DFT-HSE06 predicts that VW$_3$S$_8$ (space group P-6m2) (constrained to the W$_3$VSe$_8$ lattice) has a density of states within about 0.4 eV of the Fermi level of 0.044 states/eV per atom, a spin polarisation near the Fermi level of 33.45 % and a largest spin moment on one atom of 1.264 μB.